First-principles data

Task: estimate the vdW-DF-cx result for La5Nb2O12 (C2/m, No. 12) (+2.25% uniaxial strain along [100]).
Answer: density of states within about 0.4 eV of the Fermi level 0.110 states/eV per atom

Task: estimate the r2SCAN result for Cr2NbWN4 (P3m1, No. 156).
Answer: lattice constant a 3.158 Å, lattice constant c 10.40 Å, density 8.073 g/cm³, mean distance to the nearest neighbour 1.915 Å, shortest distance from W to its first shell of neighbours 2.000 Å and longest distance from W to its first shell of neighbours 2.139 Å

Q: What does HSE06+D3 give for SiCl3 (R-3, No. 148) (at 1.5 GPa)?
A: The theoretical band gap is 6.22 eV.

Task: estimate the CHGNet 0.3.0 (machine-learned potential) result for CoIn2PbO6 (R3).
Answer: elastic constant C44 35.27 GPa, Poisson's ratio (Hill average) 0.343, longitudinal speed of sound in a polycrystal 4.584 km/s, transverse speed of sound in a polycrystal 2.239 km/s and elastic Debye temperature 317.8 K